DFT results

Calculations on the tetragonal (P42/nmc) phase of ZrO2 doped with Y on 6.25% of cation sites, with 1.56% of the O sites vacant for charge compensation (Zr30Y2O63 SQS supercell, one configuration, matched to the polar phase's (001) plane at -2% biaxial strain, own lowest-energy orientation) with r2SCAN+rVV10 yield an effective CN of Y of 7.7, a d_mean(Y), bond length of 2.302 angstrom, an effective CN of Zr of 6.9, a d_mean(Zr), bond length of 2.150 angstrom, an effective CN of O of 3.5 and a d_mean(O), bond length of 2.159 angstrom.

Calculations on the tetragonal (P42/nmc) phase of Hf0.5Zr0.5O2 doped with Y on 6.25% of cation sites, with 1.56% of the O sites vacant for charge compensation (Hf15Zr15Y2O63 SQS supercell, one configuration, matched to the polar phase's (001) plane at 0% biaxial strain, own lowest-energy orientation) with r2SCAN+rVV10 (remark: the tetragonal cell is distorted, and is tetragonal only on average) yield an effective CN of Y of 7.5, a d_mean(Y), bond length of 2.316 angstrom, an effective CN of Hf of 6.4, a d_mean(Hf), bond length of 2.124 angstrom, an effective CN of Zr of 6.6 and a d_mean(Zr), bond length of 2.150 angstrom.